When K2PdSb2 (010) (Cmcm, no. 63) is calculated with r2SCAN meta-GGA, the IP is 2.7 eV.

We ran r2SCAN meta-GGA on SrGeN2 (110) (I-42d, no. 122) and found that its IP is 4.2 eV.

When Ni(BF4)F (011) (Pnma, no. 62) is calculated with r²SCAN+U+rVV10, the IP is 9.4 eV.

We ran r2SCAN meta-GGA on Ag2Cd2P3S9 (0001) (R32, no. 155) and found that its IP is 6.3 eV.

We ran r2SCAN meta-GGA on La3YSi4O13 (100) (P-1, no. 2) and found that its IP is 6.0 eV.

We ran r²SCAN+rVV10 on the (001) surface of (CO2)(SO2F2) (P-421m) and found that its IP is 7.4 eV.

We ran r²SCAN+rVV10 on CsAcO2 (102) (P4/nmm, no. 129) and found that its IP is 2.2 eV.

When KYTe2 (10-14) (R-3m, no. 166) is calculated with r²SCAN+rVV10, the IP is 4.8 eV.

When In3TaTe4 (110) (I-43m, no. 217) is calculated with r2SCAN meta-GGA, the IP is 5.0 eV.

When sodium nitrate (102) (Pnma, no. 62) is calculated with r²SCAN+rVV10, the IP is 6.5 eV.

When metavanadic acid (100) (P-1, no. 2) is calculated with r²SCAN+U+rVV10, the IP is 7.6 eV.

When Sb(BF4)F4 (010) (Cmcm, no. 63) is calculated with r²SCAN+rVV10, the IP is 10.9 eV.

We ran r2SCAN meta-GGA on potassium niobate (211) (Pm-3m, no. 221) and found that its IP is 6.4 eV.

When the (001) surface of Ca3Mo2O9 (Pnma) is calculated with r2SCAN meta-GGA, the IP is 7.0 eV.

We ran r2SCAN meta-GGA on Ba3Mg2Sc2As2O5 (101) (I4/mmm, no. 139) and found that its IP is 2.9 eV.

When CuGaAlO4 (110) (P4_122, no. 91) is calculated with r²SCAN+U, the IP is 6.0 eV.